formula  symmetry  case  theory  remark  result  experiment
rutile-type RuO2  -  neutral ruthenium-site vacancy, O-rich environment, 24 atoms per supercell  GGA-PBE  doubtful: it includes the strain energy of another functional's geometry  E_f -0.32 eV  -
Mg2SnGeO6  R3, no. 146  -  rigid-ion Morse (force field)  -  volume 10.7 A^3/atom  -
HfZrS4  C2/m, no. 12  nanosheet, 2 monolayers  optB88-vdW  -  CBM depth below vacuum 5.66 eV  -
InAs  R-3m, no. 166  tin-for-indium substitution, biaxial ε∥ = +0.8% on (111), 25% Sn  WC  -  electronic DOS in a window of about ±0.4 eV centered on the Fermi energy 0.465 states/eV per atom  -
BaCdSnH2  P3m1, no. 156  -  GGA-PBEsol  -  electronic DOS in a window of about ±0.4 eV centered on the Fermi energy 0.052 states/eV per atom  -
GeBiInTe4  R3m, no. 160  nanosheet, 2 monolayers  HSE  -  computed minimum direct band gap 0.846 eV  -
TiCu  -  (100) slab, ~8 Å thick, outermost Cu replaced by Al  GGA-PBE  -  vacuum work function 3.84 eV  -
FeNiSe2  P-3m1, no. 164  -  GGA-PBEsol  without LO-TO splitting  top zone-centre optical mode 232 cm^-1  -
Hf2TiCN2  P3m1, no. 156  neutral hafnium-site vacancy (next to 3 C and 3 N), 24 atoms per supercell  GGA-PBE  -  electronic DOS in a window of about ±0.4 eV centered on the Fermi energy 0.190 states/eV per atom  -
YAl2N3  Cmc21  -  GGA-PBEsol  -  length of lattice vector a 10.12 Å; b lattice parameter 5.745 Å; length of lattice vector c 5.104 Å; mass density 4.139 g cm⁻³; avg. NN distance rNN 1.947 Å; avg. distance from Al to its 4 NNs 1.896 Å  -
Ta2O5  Cmmm  -  GGA-PBEsol  -  length of lattice vector a 3.845 Å; b lattice parameter 13.01 Å; length of lattice vector c 3.863 Å; mass density 7.596 g cm⁻³; avg. NN distance rNN 1.936 Å; smallest interatomic separation 1.903 Å  Ta2O5 (phase not stated): density 7.8 g/cm³
Sc2O2Se  I4/mmm, no. 139  neutral scandium-site vacancy, vs. pure elements, 45 atoms/cell  r²SCAN  -  E_f 9.50 eV  -
InN  -  (11-20) slab, 5.3 Å slab  GGA-PBEsol  -  computed minimum direct band gap 0.398 eV  bulk InN (P63mc): band gap 0.7 eV (300 K, direct)
In4AlPAs4  R3m, no. 160  (11-20) slab, 8.6 Å slab  PBE+D3  -  ionisation energy 5.02 eV  -
1T-TiSe2  -  nanosheet, 3 monolayers  LDA  -  vacuum work function 5.64 eV  -
Ge2STe  Cm, no. 8  -  SevenNet-0 (machine-learned potential)  doubtful: it relaxed to a cell whose proportions differ from the given one's by over 8%  volume 26.7 A^3/atom  -
GeSi5N8  Pm, no. 6  neutral hydrogen in an interstitial position, vs. pure elements, 28 atoms/cell  GGA-PBEsol  -  E_f 2.88 eV  -
InGa3As4  Cm  (010) surface, 10.4 Å film  GGA-PBE  -  CBM depth below vacuum 4.10 eV  -
ZrTi3O8  C222, no. 21  neutral titanium-site vacancy (site 2 of 2), 36 atoms per supercell  RPBE  -  total spin magnetic moment of the cell 4.001 μ_B; maximum site-projected spin moment 0.821 μ_B  -
InGaAl2Sb4  Cm, no. 8  -  GGA-PBEsol  -  length of lattice vector a 14.61 Å; b lattice parameter 4.414 Å; length of lattice vector c 7.648 Å; mass density 4.961 g cm⁻³; avg. NN distance rNN 2.672 Å; β (conventional cell) 100.0 deg  -
BiSbSe3  R3m, no. 160  nanosheet, 2 monolayers  HSE  -  computed minimum direct band gap 0.745 eV  -
ZrN  -  (10-10) slab, ~8 Å thick, outermost Zr replaced by Nb  GGA-PBEsol  -  electronic DOS in a window of about ±0.2 eV centered on the Fermi energy 0.397 states/eV per atom  -
Al2Cu  P-3m1, no. 164  neutral aluminum-site vacancy, Cu-rich environment, 27 atoms per supercell  MACE-MPA-0 (machine-learned potential)  -  E_f 0.58 eV  -
Li3As  Fm-3m, no. 225  (110) slab, 6.5 Å slab  HSE03  -  ionisation energy 4.45 eV  -